Computed values

Within r2SCAN meta-GGA, an O atom (bonded to 1 Ga and 3 Zn; 2.97 Å from the defect) at an O vacancy holding two H (charge +2; as one H on metal and a hydroxyl; the missing O was bonded to 1 Ga and 3 Zn; nearest metals Ga at 1.8 Å, Zn at 1.9 Å, Zn at 2.5 Å, Ga at 3.2 Å and Zn at 3.2 Å) in amorphous Ga-Zn mixed oxide with a molar Ga-to-Zn ratio of 1:5 (remark: not checked against measurements; a learned potential made the glass; without the cell's charged background, about 0.2 eV higher per unit of positive charge; with the core hole its sign may differ) is found to have an initial-state oxygen 1s core-electron binding energy minus its mean value in the film without defects of 0.34 eV and an initial-state ΔBE(O 1s) vs. the same atom without the defect of 0.04 eV.

An O atom (bonded to 1 In and 2 Ga; 3.40 Å from the defect) at an O vacancy with one H 3.7 Å away (charge -1; as H on metal; the missing O was bonded to 1 Ga and 3 Zn; the metals nearest to the vacant site are Ga at 1.3 Å, Ga at 1.7 Å, Zn at 2.3 Å, Zn at 3.3 Å and Zn at 3.4 Å) in non-crystalline In–Ga–Zn oxide with [In]:[Ga]:[Zn] = 1:3:6 was studied in r2SCAN meta-GGA (remark: not checked against measurements; a learned potential made the glass; metals trap two of the electrons, and in HSE06 such forms are almost never as stable as charge +1; without the cell's charged background, about 0.2 eV higher per unit of positive charge; with the core hole its sign may differ), where its initial-state oxygen 1s core-electron binding energy minus its mean value in the film without defects equals 0.32 eV and its initial-state ΔBE(O 1s) vs. the same atom without the defect equals 0.11 eV.

An O atom (bonded to 1 In, 2 Ga and 1 Zn; 2.91 Å from the defect) at an O vacancy with one H 3.5 Å away (charge -1; as H on metal; the missing O was bonded to 1 In, 1 Ga and 1 Zn; the metals nearest to the vacant site are Zn at 1.7 Å, In at 1.9 Å, In at 2.4 Å, Zn at 3.3 Å and In at 3.4 Å) in amorphous In-Ga-Zn oxide (In:Ga:Zn = 2:1:2) was studied in r2SCAN meta-GGA (remark: not checked against measurements; a learned potential made the glass; it may ionize in a larger cell; metals trap two of the electrons, and in HSE06 such forms are almost never as stable as charge +1; without the cell's charged background, about 0.2 eV higher per unit of positive charge; with the core hole its sign may differ), where its initial-state oxygen 1s core-electron binding energy minus its mean value in the film without defects equals 0.88 eV and its initial-state ΔBE(O 1s) vs. the same atom without the defect equals 0.04 eV.

Within r2SCAN meta-GGA, an O atom (bonded to 1 In and 2 Ga; to 2 In and 2 Ga without the defect; 2.50 Å from the defect) at an O vacancy holding one H (charge -1; as H on metal; the missing O was bonded to 1 In and 3 Zn; nearest metals In at 1.6 Å, Zn at 2.0 Å, Zn at 2.0 Å, Zn at 2.2 Å and Zn at 3.1 Å) in amorphous In-Ga-Zn oxide (In:Ga:Zn = 2:1:3) (remark: not checked against measurements; a learned potential made the glass; it may ionize in a larger cell; metals trap two of the electrons, and in HSE06 such forms are almost never as stable as charge +1; without the cell's charged background, about 0.2 eV higher per unit of positive charge; with the core hole its sign may differ) is found to have an initial-state oxygen 1s core-electron binding energy minus its mean value in the film without defects of 0.35 eV and an initial-state ΔBE(O 1s) vs. the same atom without the defect of -0.31 eV.

Within r2SCAN meta-GGA, an O atom (neighbours Ga at 1.84 Å (which has 4 O), Ga at 1.86 Å (4 O), Zn at 2.01 Å (4 O); 2.18 Å from the defect) at an O vacancy (charge +2; the missing O was bonded to 2 Ga and 1 Zn; nearest metals Ga at 2.0 Å, Ga at 2.3 Å, Ga at 2.6 Å, Zn at 2.7 Å and In at 3.4 Å) in non-crystalline In–Ga–Zn oxide with [In]:[Ga]:[Zn] = 1:4:1 (remark: not checked against measurements; a learned potential made the glass; includes a lasting rearrangement of the glass; without the cell's charged background, about 0.2 eV higher per unit of positive charge; with the core hole its sign may differ) is found to have an initial-state oxygen 1s core-electron binding energy minus its mean value in the film without defects of 0.47 eV and an initial-state ΔBE(O 1s) vs. the same atom without the defect of 0.58 eV.

Within r2SCAN meta-GGA, an O atom (bonded to 4 In; 2.75 Å from the defect) at an O vacancy with one H 3.3 Å away (charge -1; as H on metal; the missing O was bonded to 3 In and 1 Zn; the metals nearest to the vacant site are In at 1.7 Å, In at 2.1 Å, In at 2.5 Å, In at 2.7 Å and Zn at 3.7 Å) in amorphous In-Ga-Zn oxide (In:Ga:Zn = 3:1:2) (remark: not checked against measurements; a learned potential made the glass; it may ionize in a larger cell; metals trap two of the electrons, and in HSE06 such forms are almost never as stable as charge +1; without the cell's charged background, about 0.2 eV higher per unit of positive charge; with the core hole its sign may differ) is found to have an initial-state oxygen 1s core-electron binding energy minus its mean value in the film without defects of -0.26 eV and an initial-state ΔBE(O 1s) vs. the same atom without the defect of -0.01 eV.

Within r2SCAN meta-GGA, an O atom (bonded to 2 Ga and 1 Zn; 2.51 Å from the defect) at interstitial H (charge -1; as a hydroxyl; nearest metals Ga at 2.5 Å, Zn at 2.6 Å, Zn at 2.7 Å, Ga at 2.7 Å and Ga at 3.6 Å) in amorphous Ga-Zn mixed oxide with a molar Ga-to-Zn ratio of 1:1 (remark: not checked against measurements; a learned potential made the glass; metals trap two of the electrons; includes a lasting rearrangement of the glass; without the cell's charged background, about 0.2 eV higher per unit of positive charge; with the core hole its sign may differ) is found to have an initial-state oxygen 1s core-electron binding energy minus its mean value in the film without defects of 0.58 eV and an initial-state ΔBE(O 1s) vs. the same atom without the defect of 0.61 eV.

Within r2SCAN meta-GGA, an O atom (bonded to 1 In and 2 Ga; to 2 In and 2 Ga without the defect; 1.53 Å from the defect) at interstitial H (charge -1; as a hydroxyl; nearest metals Ga at 2.3 Å, In at 2.3 Å, In at 2.6 Å, In at 2.9 Å and Ga at 2.9 Å) in non-crystalline In–Ga–Zn oxide with [In]:[Ga]:[Zn] = 3:2:1 (remark: not checked against measurements; a learned potential made the glass; it may ionize in a larger cell; metals trap two of the electrons, and in HSE06 such forms are almost never as stable as charge +1; without the cell's charged background, about 0.2 eV higher per unit of positive charge; with the core hole its sign may differ) is found to have an initial-state oxygen 1s core-electron binding energy minus its mean value in the film without defects of 0.00 eV and an initial-state ΔBE(O 1s) vs. the same atom without the defect of -0.34 eV.